{"formula": "tetragonal Al4Ca intermetallic", "sg": "I4/mmm, tetragonal", "case": "Ca substituting for Al in an off-center position, aluminum site at Wyckoff position 4e", "xc": "r2SCAN + dilute-defect thermodynamics", "remark": "not checked against measurements; may depend on the cell's size", "effective formation energy at low temperature (stoichiometric crystal) [eV]": 3.45}
{"formula": "Al5W", "sg": "P6322", "case": "Al vacancy, the 2b Al site", "xc": "RPBE + dilute-defect thermodynamics", "remark": "not checked against measurements", "effective formation energy at low temperature (stoichiometric crystal) [eV]": 1.56}